Calculated properties

## RuAl in Pm-3m, free-standing 1.05 nm thick (110) film, 5 atomic layers, with 7.9 O atoms/nm² adsorbed in an ordered layer on the top face
RPBE on rescaled r2SCAN geometries results
remark: functionals differ widely on its moments
maximum atomic magnetic moment: 0.00 μ_B

## Co in P63/mmc, free-standing 0.87 nm diameter [2-1-10] nanowire, 14 atoms per unit cell
RPBE on rescaled PBEsol geometries results
maximum atomic magnetic moment: 1.84 μ_B
minimum local magnetic moment (negative if antiparallel to the largest): 1.66 μ_B
signed sum of atomic magnetic moments in the 14-atom cell: 24.82 μ_B

## Rh in Fm-3m, free-standing 0.96 nm diameter [110] nanowire, 14 atoms per unit cell
DFT (r2SCAN) results
remark: magnetic here, unlike the bulk, perhaps spuriously; functionals differ widely on its moments
maximum atomic magnetic moment: 0.71 μ_B
minimum local magnetic moment (negative if antiparallel to the largest): 0.25 μ_B
signed sum of atomic magnetic moments in the 14-atom cell: 7.74 μ_B